With DD-RSH-CAM with spin-orbit coupling, we obtain for AgBiS2 in C2/c a computed smallest vertical gap relative to the band gap E$_{g}$, both from DD-RSH-CAM of 0.37 eV.

With r2SCAN meta-GGA, we obtain for RbCrTiO$_{4}$ in P2$_{1}$/m a computed energy band gap of 1.95 eV.

With r2SCAN meta-GGA, we obtain for TaW$_{4}$GeB$_{2}$ in I4/mcm a compression modulus of 293 GPa.

Calculations on a substitutional Sb impurity at the Te site in NaTeO$_{3}$ in P2$_{1}$/c with the study of a defect (r²SCAN+rVV10, against HSE06's band edges) yield a dopant formation energy at mid-gap of -0.17 eV.

Calculations on the (01$\bar{1}$5) facet of Zn$_{8}$Al$_{7}$SbAs$_{8}$S$_{8}$ in R3m with r2SCAN meta-GGA (remark: may be polar) yield a surface energy σ of 0.69 J/m2.

With r2SCAN meta-GGA, we obtain for Cd3Hf5O13 in R-3 an E$_{f}$ of -2.97 eV atom⁻¹.

With r2SCAN meta-GGA, we obtain for MgTaAl$_{2}$ in P4/mmm a magnetic moment per atom of 0.00 Bohr magnetons per atom.

Calculations on Rb$_{15}$Ga(BF$_{4}$)Br$_{9}$Cl$_{6}$ in R3m with derived from HSE06, and from the study of self-trapping (r²SCAN+rVV10, with the carrier's self-interaction removed), with any spin-orbit correction yield a computed separation of the self-trapped hole level from the CBM (any SOC correction included in the gap) of 1.67 eV.

With r2SCAN meta-GGA, we obtain for Ni$_{2}$Pd$_{3}$Pt in P4/mmm a ρ$_{calc}$ of 12.79 g/cc, an energy relative to competing phases of 4 meV/atom, an atomization energy per atom of 4.60 eV atom⁻¹ and an electronic DOS g(E$_{F}$) of 0.97 per eV per atom.

Calculations on Sr$_{2}$RhH$_{6}$ in Fm$\bar{3}$m with r2SCAN meta-GGA yield a magnetic moment per atom of 0.00 Bohr magnetons per atom.

Calculations on the (001) facet of Na$_{7}$Mg$_{8}$CdOF$_{23}$ in Pm with r²SCAN+rVV10 yield a surface energy σ of 0.85 J/m2.

Calculations on Mg$_{4}$As$_{2}$O in I4/mmm (start: r²SCAN) with G₀W₀@r²SCAN yield a smallest direct energy gap from single-shot GW with r²SCAN orbitals and eigenvalues of 2.77 eV and a ΔE$_{g}$ (direct minus fundamental, G0W0 from r²SCAN) of 0.37 eV.